DFT results

PET-OMat-S (machine-learned potential) gives rhombohedral Hf3Ta3Zr2V [R3] an incompressibility of 114 GPa.
PBEsol predicts that orthorhombic ordered AlSb0.5As0.5 [Cmmm] has an incompressibility of 56 GPa.
PBEsol gives orthorhombic Cs4Mg2Cd2SbAs3 [Fmm2] an incompressibility of 20 GPa.
PET-OMAD-S (machine-learned potential) gives hexagonal LuSeH [P-6m2] an incompressibility of 91 GPa.
PET-OMat-S (machine-learned potential) gives Ni8Pd2AlGa5 [I4/mmm] an incompressibility of 161 GPa.
HSE06 gives tetragonal RbSrCl3 [P4/mbm] an incompressibility of 21 GPa.
SevenNet-l3i5+D3(BJ) (machine-learned potential) gives Mg2ZnO3 [P2/m] an incompressibility of 161 GPa.
rVV10 gives monoclinic PdP2S6 [C2] an incompressibility of 29 GPa.
PET-OMat-S (machine-learned potential) predicts that Ta6FeIr [Pm-3] has an incompressibility of 214 GPa.
PBEsol predicts that tetragonal Ti3SnC [P4/mbm] has an incompressibility of 162 GPa.
PET-OMAD-S (machine-learned potential) predicts that CaMgIn [P-62m] has an incompressibility of 36 GPa.
MEAM (force field) gives MnFeCo4Ni4 [Pmm2] an incompressibility of 193 GPa.
PET-MAD-S 1.6 (machine-learned potential) gives trigonal FrRb2Br3 [P-3m1] an incompressibility of 11 GPa.
SevenNet-l3i5 (machine-learned potential) gives monoclinic Sr2Ni2Sn2N [C2/m] an incompressibility of 53 GPa.
MACE-MPA-0 (machine-learned potential) predicts that Mn5Ir [P-62m] has an incompressibility of 179 GPa.
PBEsol gives alpha-quartz silica [P3221] an incompressibility of 30 GPa. In experiments on it, the bulk modulus is 36.4 GPa (quartz, isothermal, static compression).
MACE-MPA-0 (machine-learned potential) predicts that monoclinic Mg2Hg4S2TeSe3 [Cm] has an incompressibility of 39 GPa.
HSE06 gives tetragonal Ca4GaP [P4/mmm] an incompressibility of 35 GPa.
PBEsol gives monoclinic KMgCuSe2 [P2/c] an incompressibility of 19 GPa.
MACE-MPA-0 (machine-learned potential) predicts that orthorhombic Mg6Pt8ZnCd [Cmmm] has an incompressibility of 132 GPa.
SevenNet-l3i5 (machine-learned potential) predicts that tetragonal BaSr3Sb2O [I4mm] has an incompressibility of 34 GPa.
PBEsol gives rhombohedral Ba2PI [R-3m] an incompressibility of 29 GPa.
PET-MAD-S 1.6 (machine-learned potential) gives tetragonal Cu2SiTe4 [I-42m] an incompressibility of 35 GPa.
PBEsol gives tetragonal ordered HgSe0.2Te0.8 [I-4] an incompressibility of 44 GPa.